First-principles data

compound; symmetry; theory; lowest optical phonon at the zone centre (negative if imaginary) [cm⁻¹]
Ge2STeSe2; Cm; rVV10; 55.14